DFT results

Crystal; Space group; Method; Result; observed
Sc3Nb2Ni15; No. 166; DFT (PBE); "calculated density 7.94 g cm⁻³; energy above the lowest-energy combination of other phases -10 meV atom⁻¹; cohesive energy per atom 5.28 eV per atom; N(E_F) 0.09 per eV per atom"; -
thallium iodide; No. 217; r2SCAN meta-GGA; "calculated density 3.35 g cm⁻³; energy above the lowest-energy combination of other phases 150 meV atom⁻¹; cohesive energy per atom 2.28 eV per atom"; "TlI (Cmcm): cohesive energy 2.1 eV per atom; TlI (yellow, Cmcm): density 7.09 g/cm³"